antipolar orthorhombic (Pbca) HfO2 doped with 3.12 cat.% Mg, charge-compensated by oxygen vacancies on 1.56% of the O sites, clamped to the polar phase's (111) plane at +2% biaxial strain, in its own lowest orientation, one quasi-random Hf31MgO63 cell by r2SCAN+rVV10 => average QTAIM atomic charge of Mg 1.77 e, average QTAIM atomic charge of Hf 2.73 e, average QTAIM atomic charge of O -1.37 e
Mg-doped polar orthorhombic Hf0.5Zr0.5O2 (Pca2₁) with Mg on 3.12% of cation sites and charge-compensating vacancies on 1.56% of O sites, (001) film at -3% biaxial strain, one quasi-random Zr16Hf15MgO63 cell by r2SCAN+rVV10 => average QTAIM atomic charge of Mg 1.76 e, average QTAIM atomic charge of Hf 2.72 e, average QTAIM atomic charge of Zr 2.68 e, average QTAIM atomic charge of O -1.36 e
antipolar orthorhombic (Pbca) ZrO2 doped with 3.12 cat.% Mg, charge-compensated by oxygen vacancies on 1.56% of the O sites, clamped to the polar phase's (001) plane at -1% biaxial strain, in its own lowest orientation, one quasi-random Zr31MgO63 cell by r2SCAN+rVV10 => average QTAIM atomic charge of Mg 1.77 e, average QTAIM atomic charge of Zr 2.69 e, average QTAIM atomic charge of O -1.35 e